Computed values

[DFT-r2SCAN] amorphous indium-gallium oxide (1:5 In:Ga), O atom (bonded to 3 Ga; 2.44 Å from the defect) at an O vacancy with one H 2.2 Å away (charge -1; as H on metal; the missing O was bonded to 3 Ga; the metals nearest to the vacant site are Ga at 1.5 Å, Ga at 1.6 Å, Ga at 2.2 Å, In at 3.2 Å and Ga at 3.4 Å) (remark: such values missed their lab check; a learned potential made the glass; metals trap two of the electrons, and in HSE06 such forms are almost never as stable as charge +1): ¹⁷O C_Q = 6.79 MHz, quadrupolar asymmetry = 0.69
[rev-vdW-DF2] reaction SiH4* + F* → SiH3* + HF* on Si-terminated IrSi(011) (axes b < a < c) precovered with 5.1 F per nm², in-plane cell area 1.57 nm² (remark: this method missed its lab check on clean surfaces' barriers; the barrier may be too high, as the path starts above the reactants' lowest state; DFT didn't follow the whole path): activation energy of the reverse reaction from the separately adsorbed products = 2.20 eV